## 4H-silicon carbide, B replacing C next to Mg replacing Si (BC–MgSi), on the quasi-cubic site of C and the quasi-cubic site of Si, net spin 1 μB at charge -2 and 0 μB at charge -3
DD-r2SCAN results
remark: the pair isn't bound at some charges; such values missed their lab check
emission width at 0 K (hole capture at charge -3): 0.41 eV

## diamond cubic silicon in Fd-3m, As at a substitutional site next to the N interstitial (As<sub>Si</sub>–N<sub>i</sub>), M<sub>tot</sub> = 1 μ_B at q = +1, M<sub>tot</sub> = 0 μ_B at q = 0
HISS results
remark: one charge is never the lowest (negative U); such values missed their lab check
emission width at 0 K (electron capture at charge +1): 0.26 eV

## α-Al2O3 in R-3c, vanadium (V, which isn't a vacancy) on Al's site, net spin 1 μB at charge +1 and 2 μB at charge 0
DFT (r2SCAN) results
remark: such values missed their lab check
emission width at 0 K (electron capture at charge +1): 0.77 eV
emission width at 0 K (hole capture at charge 0): 0.70 eV

## baddeleyite-type hafnium oxide, W replacing Hf next to an O vacancy defect (WHf–VO), O site surrounded by 3 Hf atoms averaging 2.08 Å away, m<sub>tot</sub>(q = +3) = 1 μB, m<sub>tot</sub>(q = +2) = 2 μB
hybrid DFT (HSE06) results
remark: the spin is unsure; the pair isn't bound at some charges; the host also self-traps holes; such values missed their lab check
emission width at 0 K (hole capture at charge +2): 0.53 eV